Crystal  Symmetry  Method  Result
Rb2SeI4  I4/mmm  r2SCAN meta-GGA  lowest optical phonon at the zone centre (negative if imaginary) 23.12 cm⁻¹; mean electronic relative permittivity 3.809; long-wavelength refractive index (mean over directions) 1.952
Bi2CdCaCs2  P-4m2, tetragonal  r2SCAN meta-GGA  lowest optical phonon at the zone centre (negative if imaginary) 43.20 cm⁻¹; mean lattice thermal conductivity at 300 K 1.040 W/(m K); lattice thermal conductivity across the c axis at 300 K 1.292 W/(m K); lattice thermal conductivity along the c axis at 300 K 0.538 W/(m K); mean lattice thermal conductivity at 300 K with a single isotope of each element 1.046 W/(m K)